rev-vdW-DF2 predicts that H₂O* → OH* + H* on Rh(211) precovered with 5.6 Cl/nm² (in-plane cell area 1.07 nm²) has a d(O–H) at the transition state for the bond being cleaved of 1.60 angstrom, an absolute value of the transition-state imaginary frequency, frozen slab of 667 cm^-1, a net adsorbate charge at the transition state from Bader analysis of -0.26 e and a ZPE difference between transition state and initial state of -0.22 eV.

rev-vdW-DF2 predicts that HCOOH* → HCOO* + H* on Ru(0001) precovered with 1.3 cod nm⁻² (1.59 nm² cell, cod: 1,5-cyclooctadiene) has a d(O–H) at the transition state for the bond being cleaved of 1.35 angstrom, an absolute value of the transition-state imaginary frequency, frozen slab of 1033 cm^-1, a net adsorbate charge at the transition state from Bader analysis of -0.44 e and a ZPE difference between transition state and initial state of -0.18 eV.

rev-vdW-DF2 gives the dissociation of adsorbed H₂O into adsorbed OH and H on the Si/Ti-terminated Ti₅Si₃(0001) surface (remark: the program warned about an electronic state) a d(O–H) at the transition state for the bond being cleaved of 1.05 angstrom, an absolute value of the transition-state imaginary frequency, frozen slab of 166 cm^-1, a net adsorbate charge at the transition state from Bader analysis of -0.21 e and a ZPE difference between transition state and initial state of -0.11 eV.

rev-vdW-DF2 gives the reaction CH3CH(CH3)OH* → CH3CH(CH3)O* + H* on Ir(111) precovered with 7.8 CO per nm² (1.03 nm² cell) (remark: the layer rearranges into a higher form than its reference, and a lower one may exist) a d(O–H) at the transition state for the bond being cleaved of 1.54 angstrom, an absolute value of the transition-state imaginary frequency, frozen slab of 629 cm^-1, a net adsorbate charge at the transition state from Bader analysis of -0.16 e and a ZPE difference between transition state and initial state of -0.19 eV.